Ti3ON in C2/m, spin-orbit: if heavy
functional: r2SCAN with the coupling to phonons
γ (r2SCAN, with SOC correction if any): 10.57 mJ/(mol K²)

Bi2OSe2 in P4/nmm
functional: HSE06+D3
magnetic moment per atom: 0.00 μ_B/atom